Rh2BeSi in Fm-3m by DFT (r2SCAN) → bulk modulus 255 GPa
ZrMnAs2 in P-3m1 by DFT (r2SCAN) → magnetic moment 0.00 μB/atom
FeBaTe3 in P-1 by DFT (r2SCAN) → largest atomic moment 3.23 μB, magnetisation 0.00 T, lead of parallel spins over the best other order -28 meV per magnetic atom
In3MoO6 in R3, start: HSE06 by spin-polarised G0W0@HSE06 (with r2SCAN+U's spin-orbit coupling added) → band gap by G0W0 from HSE06 with spin-orbit coupling 1.60 eV, splitting of the conduction edge between the spins by G0W0 from HSE06 with spin-orbit coupling 0.00 eV, margin from the conduction edge up to the lowest empty d level by G0W0 from HSE06 with spin-orbit coupling 2.41 eV
Ni2MoSi2 in P2_1/c by DFT (r2SCAN) → volume 11.9 Å³/atom
Cu2KO2 in Cmcm by r2SCAN+U (remark: the magnetic order is undecided) → largest atomic moment 0.60 μB, magnetisation 0.16 T, lead of parallel spins over the best other order -1 meV per magnetic atom
Sn2InRu in I4/mmm, no spin by DFT (r2SCAN) → volume 22.9 Å³/atom
Fe3MnV4 in Im-3m by DFT (r2SCAN) → magnetic moment 0.32 μB/atom